Simulation summary

HSE06 hybrid DFT gives the neutral ruthenium vacancy (V_Ru) (next to 3 Al, 3 Ni, 3 Ru and 5 Ti) in Ti₂Ru₂NiAl (P3m1) (pure-element reservoirs, 36-atom supercell) (remark: doubtful: it includes the strain energy of another functional's geometry) a formation energy E_f of 1.82 eV.
WC gives the (11-20) AlB₂ surface (P6/mmm) (7.5 Å slab) (remark: doubtful: it includes the strain energy of another functional's geometry) a γ_surf of 2.25 J m-2.
DFT (PBEsol) gives scandium substituting for tungsten (Sc_W) in WO₂ (Fm-3m) (1 out of 8) a ΔE_sub of -6.73 eV.
HSE06 hybrid DFT predicts that Sb substituting for Se (next to 1 Cd and 3 Hg) in Cd2HgSSe2 (P3m1) (1 in 8) has a theoretical gap between the highest occupied and lowest unoccupied levels of 0.000 eV.